Crystal; Space group; Case; experiment; Method; Remark; Surface energy [J/m2]
Ti2C; R-3m; (11-20) surface, 6.1 Å film; -; PBEsol; -; 3.20
NaBiS₂ (sodium bismuth sulfide); Fdd2; (100) face, 9.9 Å thick layer; -; PBE+D3(BJ); doubtful; 0.75
Hf₂TiC₃; Cmmm; (010) face, 20.3 Å thick layer; -; PET-OMat-S (machine-learned potential); -; 1.67
C40 chromium disilicide; -; (0001) face, 4.2 Å thick layer; -; MACE-MPA-0 (machine-learned potential); -; 1.67
Y₂CO; R3̄m; (101̄0) face, 4.0 Å thick layer; -; MACE-MPA-0 (machine-learned potential); -; 1.42
NiSi₂ (nickel disilicide); Fm3̄m; (111) face, 9.4 Å thick layer; -; AM05; doubtful: it includes the strain energy of another functional's geometry; 1.18
InGaPAs; P3m1; (112̄0) face, 8.1 Å thick layer; -; SevenNet-0+D3(BJ) (machine-learned potential); -; 0.64
α-quartz germanium dioxide; P3₁21; (0001) face, 9.6 Å thick layer; -; PBE; -; 0.50
In₂NP; P3m1; (112̄0) face, 5.8 Å thick layer; -; PET-OMAD-S (machine-learned potential); -; 0.65
TiGeSi; Fdd2; (010) face, 10.8 Å thick layer; -; PET-OMat-S (machine-learned potential); -; 1.51
PdPtGeSi; Pmn2₁; (100) face, 5.4 Å thick layer; -; PBEsol; -; 1.51
SnSi₂CGe₂; Cm; (010) face, 7.4 Å thick layer; -; LDA; doubtful: it includes the strain energy of another functional's geometry; 0.94
Nb; Im-3m; (110) surface, 14.0 Å film; Nb (Im-3m): mean surface energy = 2.21 J/m² (at melting point, in vacuum, zero creep); r2SCAN; doubtful: it includes the strain energy of another functional's geometry; 2.22
WGeSi; Cmcm; (001) surface, 11.5 Å film; -; rSCAN; doubtful: it includes the strain energy of another functional's geometry; 2.06
Ag (silver); -; (111) face, 7.0 Å thick layer; Ag (Fm-3m): mean surface energy = 1.14 J/m² (crystal-vapour); PBE; doubtful: it includes the strain energy of another functional's geometry; 0.70
W (tungsten); -; (110) face, 8.9 Å thick layer; W (Im-3m): mean surface energy = 2.9 J/m² (crystal-vapour); PBEsol; -; 3.56
LiSbTe₂; P3̄m1; (101̄0) face, 11.1 Å thick layer; -; PBEsol; -; 0.38
wakefieldite (yttrium orthovanadate); -; (110) face, 7.5 Å thick layer; -; PBEsol; -; 0.82
Sr2ScVO6; I4/m; (100) surface, 11.1 Å film; -; PBEsol; -; 0.95
monoclinic InGaO3; C2/m; (100) surface, 12.7 Å film; -; MACE-MPA-0 (machine-learned potential); -; 0.40
Rh; Fm-3m; (111) surface, 19.7 Å film; -; revPBE; doubtful: it includes the strain energy of another functional's geometry; 1.81
MnNiAlSi; F4̄3m; (110) face, 6.0 Å thick layer; -; PBE; doubtful; 1.28
LiMgAs; P4/nmm; (100) face, 11.8 Å thick layer; -; PBE; doubtful: it includes the strain energy of another functional's geometry; 0.77
MgCdZn₃S₅; R3m; (112̄0) face, 7.7 Å thick layer; -; LDA; -; 0.57